Calculations on Cu2Mg11O13 in Immm with DFT-r2SCAN yield a crystallographic density D_x of 4.16 g cm⁻³, an E_compound − E_competing phases of 41 meV/atom, a cohesive energy of the solid of 5.04 eV per atom and a DOS at the Fermi level of 0.26 per eV per atom. Calculations on orthorhombic HfZr₇ in Immm with DFT-r2SCAN yield a crystallographic density D_x of 7.34 g cm⁻³, an E_compound − E_competing phases of 37 meV/atom, a cohesive energy of the solid of 5.75 eV per atom and a DOS at the Fermi level of 1.01 per eV per atom. With DFT-r2SCAN, we obtain for tetragonal K₁₀O₃I₄ in I4/mmm a crystallographic density D_x of 2.91 g cm⁻³, an E_compound − E_competing phases of 0 meV/atom and a cohesive energy of the solid of 2.75 eV per atom. Calculations on half-Heusler TiPdSn with DFT-r2SCAN yield a crystallographic density D_x of 7.72 g cm⁻³, an E_compound − E_competing phases of -104 meV/atom and a cohesive energy of the solid of 4.65 eV per atom. Calculations on orthorhombic BaZnSnS₄ in Fdd2 with r2SCAN+rVV10 yield a crystallographic density D_x of 4.03 g cm⁻³, an E_compound − E_competing phases of 10 meV/atom and a cohesive energy of the solid of 4.06 eV per atom. Measurements on it find a density of 3.84 g/cm³ (orthorhombic, directly measured, not X-ray). With DFT-HSE06, we obtain for tetragonal Sc₂SiS in I4₁/amd a crystallographic density D_x of 3.27 g cm⁻³ and an E_compound − E_competing phases of 55 meV/atom. With r2SCAN+rVV10, we obtain for hexagonal La₆GaSi₂ in P6̄2m a crystallographic density D_x of 6.14 g cm⁻³, an E_compound − E_competing phases of 8 meV/atom, a cohesive energy of the solid of 4.80 eV per atom and a DOS at the Fermi level of 0.71 per eV per atom. With DFT-r2SCAN, we obtain for orthorhombic TaNbMo in Fmm2 a crystallographic density D_x of 11.94 g cm⁻³, an E_compound − E_competing phases of 67 meV/atom, a cohesive energy of the solid of 6.74 eV per atom and a DOS at the Fermi level of 0.86 per eV per atom. With DFT-r2SCAN, we obtain for orthorhombic Al₂WO₆ in Pbcn a crystallographic density D_x of 6.49 g cm⁻³, an E_compound − E_competing phases of 22 meV/atom and a cohesive energy of the solid of 6.42 eV per atom. Calculations on monoclinic PbGeS₂ in P2₁/c with DFT-r2SCAN yield a crystallographic density D_x of 5.75 g cm⁻³, an E_compound − E_competing phases of 48 meV/atom and a cohesive energy of the solid of 3.62 eV per atom. With DFT-r2SCAN, we obtain for orthorhombic Ba₂PtO₃ in Immm a crystallographic density D_x of 8.12 g cm⁻³, an E_compound − E_competing phases of -14 meV/atom and a cohesive energy of the solid of 5.23 eV per atom. With DFT-r2SCAN, we obtain for Ba2YbTaO6 in Fm-3m a crystallographic density D_x of 8.12 g cm⁻³, an E_compound − E_competing phases of -91 meV/atom and a cohesive energy of the solid of 6.49 eV per atom. With DFT-r2SCAN, we obtain for tetragonal SmZn₂Ga₂ in I4/mmm a crystallographic density D_x of 7.62 g cm⁻³, an E_compound − E_competing phases of -42 meV/atom and a DOS at the Fermi level of 0.23 per eV per atom. With r2SCAN+rVV10, we obtain for orthorhombic GaAlN₂ in Pna2₁ a crystallographic density D_x of 4.78 g cm⁻³, an E_compound − E_competing phases of 2 meV/atom and a cohesive energy of the solid of 5.29 eV per atom. With DFT-r2SCAN, we obtain for Cr3MnAl2 in P4mm a crystallographic density D_x of 5.37 g cm⁻³, an E_compound − E_competing phases of 50 meV/atom, a cohesive energy of the solid of 3.62 eV per atom and a DOS at the Fermi level of 0.44 per eV per atom. With DFT-r2SCAN, we obtain for monoclinic UFeZn₂ in P2₁/m a crystallographic density D_x of 10.72 g cm⁻³, an E_compound − E_competing phases of -3 meV/atom, a cohesive energy of the solid of 3.37 eV per atom and a DOS at the Fermi level of 0.37 per eV per atom.